When a regular O atom (as a self-trapping site) near the interface of amorphous HfO2 on amorphous In3GaZn2O8 (5.3 Å into the amorphous HfO2 from interface 2, at a site bonded to 2 Hf, Fermi level at the VBM of amorphous In3GaZn2O8) is calculated with r²SCAN (remark: one site in one model; not checked against measurements), the E_f(q = 0) relative to the neutral as-built site is 0.00 eV.
We ran HSE on a regular O atom (as a self-trapping site) near the interface of SiO2 on Si3N4 (1.7 Å into the amorphous SiO2 from interface 2, at a site bonded to 2 Si, Fermi level at the VBM of amorphous Si3N4) (remark: one site in one model; not checked against measurements) and found that its E_f(q = 0) relative to the neutral as-built site is 0.00 eV.
We ran HISS on a normal As-As bond close to the interface between Al2O3 and the As-terminated In0.5Ga0.5As(001) surface (1.2 Å into the In0.5Ga0.5As from interface 1, the upper As-terminated (001) face of In0.5Ga0.5As against Al2O3, at a site bonded to 1 As + 1 Ga + 1 In, Fermi level at the VBM of In0.5Ga0.5As) (remark: one site in one model; not checked against measurements) and found that its E_f(q = +2) relative to the neutral as-built site is 0.12 eV, its E_f(q = +1) relative to the neutral as-built site is -0.07 eV and its E_f(q = 0) relative to the neutral as-built site is 0.00 eV.
When a regular O atom (as a self-trapping site) near the interface of amorphous HfO2 on amorphous SiO2 (0.3 Å into the amorphous HfO2 from interface 1, at a site bonded to 1 Hf + 1 Si, Fermi level at the VBM of amorphous HfO2) is calculated with r²SCAN (remark: one site in one model; not checked against measurements), the E_f(q = 0) relative to the neutral as-built site is 0.00 eV.